First-principles data

Task: estimate the PET-MAD-S 1.6 (machine-learned potential) result for ordered Sn₁.₅Ge₁.₅N₄ [R3, No. 146].
Answer: lowest zone-centre optic mode frequency (negative when imaginary) 98.76 1/cm

Task: estimate the GFN1-xTB (tight binding) result for B4N3P [P-6m2] (remark: doubtful: it relaxed to a cell whose proportions differ from the given one's by over 8%).
Answer: lowest zone-centre optic mode frequency (negative when imaginary) -734.3 1/cm

Q: What does LDA give for Ge₂SiC [P6̄m2, No. 187] (at 1.5 GPa)?
A: The lowest zone-centre optic mode frequency (negative when imaginary) is -217.2 1/cm.

Task: estimate the PBEsol result for LaYO3 [P3m1] (-0.75% uniaxial strain along [0001]).
Answer: lowest zone-centre optic mode frequency (negative when imaginary) 120.8 1/cm

Task: estimate the PBEsol result for AuCu₅Sn₆ [P3̄m1, No. 164].
Answer: lowest zone-centre optic mode frequency (negative when imaginary) 48.94 1/cm

Task: estimate the PET-MAD-S 1.6 (machine-learned potential) result for PbSi₃Ge₄ [Pm, No. 6].
Answer: lowest zone-centre optic mode frequency (negative when imaginary) 32.85 1/cm

Q: What does PBEsol give for ordered ZnS₀.₇₅Se₀.₂₅ [P3m1, No. 156]?
A: The lowest zone-centre optic mode frequency (negative when imaginary) is 47.29 1/cm, the mean high-frequency relative permittivity is 6.375 and the mean long-wavelength refractive index is 2.525.

Q: What does Stillinger-Weber (force field) give for ordered CdS₀.₅Se₀.₅ [P3m1, No. 156] (at 1 GPa)?
A: The lowest zone-centre optic mode frequency (negative when imaginary) is 85.45 1/cm.

Q: What does LDA give for K₄PCl [R3̄m, No. 166] (remark: doubtful: it relaxed to a cell whose proportions differ from the given one's by over 8%)?
A: The lowest zone-centre optic mode frequency (negative when imaginary) is 62.29 1/cm.

Task: estimate the MACE-MPA-0 (machine-learned potential) result for Li₄Hg₂SiGeO₈ [Pm, No. 6].
Answer: lowest zone-centre optic mode frequency (negative when imaginary) 49.69 1/cm

Q: What does EAM (force field) give for hcp copper?
A: The lowest zone-centre optic mode frequency (negative when imaginary) is 88.65 1/cm.

Task: estimate the PBE result for hcp gold [P6₃/mmc, No. 194].
Answer: lowest zone-centre optic mode frequency (negative when imaginary) 40.42 1/cm

Q: What does PET-OMAD-S (machine-learned potential) give for Mg₂AsCl [R3m, No. 160] (at 2 GPa)?
A: The lowest zone-centre optic mode frequency (negative when imaginary) is 64.64 1/cm.

Q: What does PBEsol give for cubic perovskite lead hafnium oxide?
A: The lowest zone-centre optic mode frequency (negative when imaginary) is -111.8 1/cm.

Task: estimate the MACE-MPA-0 (machine-learned potential) result for a 2D form of Bi₂Te₂Se (+1.6% biaxial strain in its plane).
Answer: lowest zone-centre optic mode frequency (negative when imaginary) 34.92 1/cm

Task: estimate the PBEsol result for HfSn₃O₈ [Pmmm, No. 47] (+1.5% biaxial strain in the (010) plane).
Answer: lowest zone-centre optic mode frequency (negative when imaginary) 65.91 1/cm, mean high-frequency relative permittivity 4.688 and mean long-wavelength refractive index 2.165

Task: estimate the MACE-MPA-0 (machine-learned potential) result for ScBa2Cu3O7 [Pmmm].
Answer: lowest zone-centre optic mode frequency (negative when imaginary) 42.80 1/cm

Task: estimate the SevenNet-l3i5 (machine-learned potential) result for R-phase bismuth iron oxide (at 5 GPa).
Answer: lowest zone-centre optic mode frequency (negative when imaginary) 100.8 1/cm

Q: What does SevenNet-l3i5 (machine-learned potential) give for copper metastannate [R32, No. 155]?
A: The lowest zone-centre optic mode frequency (negative when imaginary) is 70.00 1/cm.

Task: estimate the MACE-MPA-0 (machine-learned potential) result for AuAg₂Sn [Amm2, No. 38].
Answer: lowest zone-centre optic mode frequency (negative when imaginary) 35.28 1/cm

Task: estimate the PET-MAD-S 1.6 (machine-learned potential) result for ordered Ga₀.₁₂₅Al₀.₈₇₅P [Pm, No. 6].
Answer: lowest zone-centre optic mode frequency (negative when imaginary) 98.83 1/cm

Q: What does LDA give for antimony(III) sulfide [R3̄m, No. 166] (-0.75% biaxial strain in the (0001) plane)?
A: The lowest zone-centre optic mode frequency (negative when imaginary) is 63.95 1/cm.

Task: estimate the AM05 result for ordered Sn₀.₂₅Si₀.₇₅ [R3m, No. 160].
Answer: lowest zone-centre optic mode frequency (negative when imaginary) 75.28 1/cm

Task: estimate the Stillinger-Weber (force field) result for ordered Cd₀.₅Hg₀.₅Se [P4̄m2, No. 115] (-3% biaxial strain in the (001) plane).
Answer: lowest zone-centre optic mode frequency (negative when imaginary) 82.45 1/cm

Task: estimate the PET-OMAD-S (machine-learned potential) result for CdPbAs2 [Aem2].
Answer: lowest zone-centre optic mode frequency (negative when imaginary) 24.80 1/cm

Task: estimate the LDA result for Zn₅HgS₆ [P3m1, No. 156].
Answer: lowest zone-centre optic mode frequency (negative when imaginary) 27.33 1/cm

Q: What does PBEsol give for BaPbHf₂O₆ [Pmm2, No. 25] (+2.4% uniaxial strain along [001], other dimensions held)?
A: The lowest zone-centre optic mode frequency (negative when imaginary) is 39.27 1/cm, the mean high-frequency relative permittivity is 5.262 and the mean long-wavelength refractive index is 2.294.

Task: estimate the r2SCAN result for rhombohedral Sb [R-3m] (-1.5% uniaxial strain along [1-100]).
Answer: lowest zone-centre optic mode frequency (negative when imaginary) 107.7 1/cm

Task: estimate the r2SCAN result for ordered W₀.₅Mo₀.₅O₃ [Amm2, No. 38] (+1% biaxial strain in the (001) plane).
Answer: lowest zone-centre optic mode frequency (negative when imaginary) -85.15 1/cm

Q: What does PBEsol give for MoSiC₂ [P3m1, No. 156]?
A: The lowest zone-centre optic mode frequency (negative when imaginary) is 152.9 1/cm.

Q: What does PET-OMat-S (machine-learned potential) give for ordered Si₁.₅Ge₀.₅C [P3m1, No. 156]?
A: The lowest zone-centre optic mode frequency (negative when imaginary) is 124.7 1/cm.

Q: What does PET-MAD-S 1.6 (machine-learned potential) give for BaPd₂PGe [P4mm, No. 99]?
A: The lowest zone-centre optic mode frequency (negative when imaginary) is 103.4 1/cm.